Calculated properties

compound, space group, case, method, remark, electron affinity [eV], lab value
(111) antifluorite K2S surface, -, slab thickness = 12.9 Å, PBE, -, 1.15, -
β-MgCl2, P-3m1, "sheet, 1 layer", PBE0, -, 1.52, -
(001) Rb2CaH4 surface, I4/mmm, slab thickness = 7.3 Å, HSE06@PBE, -, 0.67, -
WMoSe4, Pmmn, "two-dimensional (2D) nanosheet, 2-layer", optB88-vdW, -, 4.01, -
SnPt2S3Se3, -, "neutral Se vacancy (site 3 of 3) in a sheet, 27-atom cell", PBEsol, -, 4.91, -
Ti2N2ClBr, -, two-dimensional (2D) nanosheet, PBE, doubtful, 5.61, -
(100) Cd2ZnS2Se surface, Imm2, slab thickness = 6.1 Å, WC, -, 3.83, -
(010) Li2TaNbO6 surface, Amm2, slab thickness = 13.1 Å, HSE06@PBE, -, 3.48, -
(100) SnSiO4 surface, P-421m, slab thickness = 6.7 Å, PBEsol, -, 5.80, -
SnPtS2Se2, -, sheet, r2SCAN, -, 4.80, -
(110) GeSiO4 surface, C2221, slab thickness = 14.9 Å, PBE+D3, -, 3.87, -
(11-20) MgScGaO4 surface, R3m, slab thickness = 5.0 Å, PBE, -, 2.69, -
BN, P-6m2, "sheet, 1 layer", MS2, -, 0.98, "BN (cubic, F-43m): electron affinity = -0.3 eV"
(11-20) Al2NP surface, R3m, slab thickness = 5.2 Å, HSE06, -, 4.08, -
(11-20) Mg2AsCl surface, R3m, slab thickness = 10.9 Å, HSE06, -, 3.47, -
(100) SiGe surface, C2/m, H-capped slab of thickness 12.8 Å, PBEsol, -, 3.72, -
(100) LaSi2NbO8 surface, I-4m2, slab thickness = 6.9 Å, optB88-vdW, -, 4.80, -
Pb3C2Ge, P3m1, "(11-20) surface, 8.0 Å film", LDA, -, 4.32, -
(100) rutile HfO2 surface, P42/mnm, slab thickness = 12.1 Å, PBEsol, -, 3.83, HfO2 (phase not stated): electron affinity = 2.7 eV
CdMnBr3Cl, -, two-dimensional (2D) nanosheet, WC, doubtful, 4.07, -
(11-20) 2H-ZnSe surface, -, slab thickness = 6.0 Å, PBEsol, -, 3.60, ZnSe (F-43m): electron affinity = 4.09 eV (approximate value)
MoSSe, -, two-dimensional (2D) nanosheet, optB86b-vdW, doubtful, 3.90, -
(10-10) wurtzite BP surface, -, slab thickness = 8.3 Å, AM05, -, 4.30, -
Sc2Sb6SeSTe10, -, sheet, HSE06, doubtful, 3.93, -
Mg5CdO6, C2/m, "(100) surface, 13.9 Å film", PBE, -, 3.35, -
(001) marcasite FeTe2 surface, Pnnm, slab thickness = 9.7 Å, r2SCAN, doubtful, 4.80, -
(100) orthorhombic MgSiN2 surface, Pna21, slab thickness = 13.2 Å, PBE, -, 2.29, -
(001) diamond cubic Si surface, Fd-3m, H-capped slab of thickness 4.1 Å, LAK, -, 3.16, -
(001) Cu2GaAlO4 surface, Pnnm, slab thickness = 4.4 Å, PBE, -, 3.83, -
(110) In2PAs surface, I-42d, slab thickness = 8.6 Å, optB88-vdW, -, 4.09, -
(110) BTaO4 surface, I41/amd, slab thickness = 13.2 Å, PBEsol, -, 4.66, -
In2Sb2Se3Te3, Cm, "sheet, 1 layer", PBE+D3(BJ), -, 4.91, -